Computed values

spinel sodium wolframate was studied in DD-r2SCANH with spin-orbit coupling, where its excess of the least direct gap over the band gap by DD-r2SCANH equals 0.00 eV. chalcopyrite copper aluminium disulphide was studied in HSE06, where its theoretical least direct gap equals 3.15 eV, its density equals 3.44 g/cm³ and its energy above competing phases equals -89 meV/atom. When it is measured, the band gap is 3.49 eV (chalcopyrite) and the density is 3.47 g/cm³ (chalcopyrite). AgMg2AlS4 in I-42m was studied in Boltzmann equation in the hybrid HSE06, where its share of the lattice thermal conductivity that is tunnelling between modes at 300 K by the Boltzmann equation in HSE06 equals 4.20 %, its ratio of the best direction's lattice thermal conductivity to the worst's at 300 K by the Boltzmann equation in HSE06 equals 1.07, its lattice thermal conductivity in its worst direction at 300 K by the Boltzmann equation in HSE06 equals 3.87 W/(m K), its mean width of the phonons, as a share of their frequency, at 300 K by the Boltzmann equation in HSE06 equals 2.10 % and its mean lattice thermal conductivity in HSE06 at 300 K equals 3.97 W/(m K). tetragonal Tb5Te4 in I4/m was studied in r2SCAN+rVV10, where its density equals 7.90 g/cm³, its energy above competing phases equals 127 meV/atom and its states at Fermi level equals 0.71 per eV per atom. Within r²SCAN, tetragonal CaMnFeSi2 in I-4m2 is found to have a largest atomic moment of 3.03 μB, a magnetisation of 0.00 T, a size of the spin polarisation at Fermi level of 0.00 % and a lead of parallel spins over the best other order of -6 meV per magnetic atom. Within r²SCAN, orthorhombic Ba2InGaO5 in Imma is found to have a density of 6.33 g/cm³, an energy above competing phases of -27 meV/atom and a cohesive energy of 5.09 eV/atom. orthorhombic hexavanadium tridecaoxide in Fmmm was studied in r²SCAN, where its mean ε2 of the transitions between bands from 800 to 2500 nm equals 7.0, its mean absorption of a small sphere in water from 700 to 1350 nm equals 6.1 μm² per μm³ and its mean absorption of a small sphere in water from 400 to 700 nm equals 10.5 μm² per μm³. rhombohedral scandium carbodiimide in R-3c was studied in DD-RSH-CAM, where its theoretical excess of the least direct gap over the band gap by DD-RSH-CAM equals 0.06 eV. Within r²SCAN, the (11-1) surface plane of monoclinic K3GaO3 in C2/m is found to have an ionization energy of 3.37 eV. tetragonal Cu2MgSnTe4 in I-42m (temperature: 600, carriers: electrons, doping: 19) was studied in strained cells' stresses (r2SCAN+rVV10), where its longitudinal modulus, as AMSET was given it equals 76 GPa. monoclinic SrLaZnRuO6 in Pc was studied in Boltzmann equation in r2SCAN, where its share of the lattice thermal conductivity that is tunnelling between modes at 300 K by the Boltzmann equation in r2SCAN equals 15.74 % and its mean width of the phonons, as a share of their frequency, at 300 K by the Boltzmann equation in r2SCAN equals 3.24 %. Within r²SCAN, the (151) surface plane of orthorhombic Ca2Pt8Si in Amm2 is found to have a surface energy of 1.50 J/m². Within HSE06, Ruddlesden-Popper barium orthoplumbate in I4/mmm (remark: without LO-TO splitting) is found to have a highest zone-center phonon of 560 cm⁻¹. Within r2SCAN+U, orthorhombic Ni5ZrO4(BO3)2 in Pmc2_1 is found to have a bulk modulus of 169 GPa. Hf3NbAl2C2 in P3m1 was studied in GGA-PBEsol, where its formation energy equals -0.69 eV per atom. Within r²SCAN, Ca2Rh3P in R-3m is found to have a shear modulus of 54 GPa and a Young's modulus of 142 GPa. antiperovskite La3AlN in Pm-3m was studied in r²SCAN, where its resistivity at 300 K of a square wire 8 nm wide in r2SCAN, with any correction for spin-orbit coupling equals 56.9 μΩ cm, its Drude lifetime of the electrons at 300 K in r2SCAN, with any correction for spin-orbit coupling equals 11.5 fs, its phonon-limited resistivity at 77 K by Ziman's formula in r2SCAN, with any correction for spin-orbit coupling equals 6.93 μΩ cm, its plasma energy in r2SCAN, with any correction for spin-orbit coupling equals 3.27 eV, its rise of the phonon-limited resistivity with temperature at 300 K in r2SCAN, with any correction for spin-orbit coupling equals 0.362 % per K and its ratio of the highest to the lowest resistivity by direction in r2SCAN, with any correction for spin-orbit coupling equals 1.00. Within HSE06, trigonal InGeTe3 in P-31m is found to have a theoretical least direct gap of 1.30 eV and a theoretical band gap with spin-orbit coupling of 0.77 eV. Within r²SCAN, the (111) surface of In4SnS4 in Pa-3 is found to have a surface energy of 0.51 J/m². Within r²SCAN, tetragonal Hf4TiN4 in I4/m (remark: the magnetic order is undecided) is found to have a largest atomic moment of 0.22 μB, a magnetisation of 0.05 T, a size of the spin polarisation at Fermi level of 14 % and a lead of parallel spins over the best other order of -2 meV per magnetic atom. The (101) surface plane of tetragonal LiCuIn2Se4 in I-4 was studied in r²SCAN, where its surface energy equals 0.43 J/m². orthorhombic Mg2PtO4 in Imma (plane: (1 0 0), donors: 5, acceptors: 5, bias: 0.3, permittivity: 2) was studied in Kwant, on bands from HSE06 with spin-orbit coupling (remark: with a chosen permittivity of 2), where its tunnelling current at a reverse bias of 0.3 V equals -1.8 log₁₀ of A/cm². BaZnCl4 in Pnna was studied in r2SCANh, where its static dielectric constant equals 6.5. Within r²SCAN, orthorhombic tricobalt boride in Pnma is found to have a magnetic moment of 1.06 μB per atom. Measurements on it find a saturation moment per atom of 0.84 μB (printed per 3d atom). monoclinic Ag2TeS3 in Cc was studied in HSE06, where its theoretical least direct gap equals 2.27 eV. Within G0W0 with spin-orbit coupling, MgMoN2 in P63/mmc is found to have a theoretical band gap of 1.27 eV. triclinic Li12ZnNb14O42 in P1 was studied in r²SCAN, where its magnetic moment equals 0.00 μB per atom. hexagonal NdCo4B in P6/mmm was studied in r²SCAN (remark: 4f moments left out; the magnetic order is undecided), where its magnetic moment equals 0.73 μB per atom. When it is measured, the saturation moment per atom is 0.967 μB. Within DD-RSH-CAM with spin-orbit coupling, rhombohedral Li7TaO6 in R3 is found to have a theoretical excess of the least direct gap over the band gap by DD-RSH-CAM of 0.21 eV. monoclinic Ba2TiOF6 in Cc was studied in DD-r2SCANH with spin-orbit coupling, where its theoretical band gap equals 8.11 eV. tetragonal PtCrSbO6 in P4_2nm was studied in r2SCAN+U, where its free path beyond which half of the heat is carried at 300 K by the Boltzmann equation in r2SCAN+U equals 129.3 nm, its share of the heat-carrying phonons' scattering that is by four-phonon collisions at 300 K by the Boltzmann equation in r2SCAN+U equals 7.0 % and its rise in the lattice thermal conductivity in r2SCAN+U at 300 K with one isotope of each element equals 1.2 %. Within r²SCAN, orthorhombic Np2Ni3Si5 in Ibam is found to have a formation energy of -0.72 eV per atom.